Computed values

A surface Co atom (bonded to 9 Co, and to Mo of the adsorbate; 0.1 Å below the adsorbate-free surface's top heavy atom) beside the adsorbed product of the step MoO2Cl2 → MoO2Cl* + Cl* on bare Co(0001) (coverage 1.19 per nm²) was studied in r²SCAN ΔSCF on r²SCAN+rVV10 geometries (remark: its lab check passed, but had no case like this; the product may have lower forms; about the mean of a spin-split line), where its Co 2p3/2 BE shift from the substrate signal equals 0.17 eV, its initial-state component of the Co 2p3/2 binding energy shift with respect to the substrate line equals 0.00 eV and its screening component of the substrate-referenced cobalt 2p3/2 binding-energy shift equals 0.17 eV.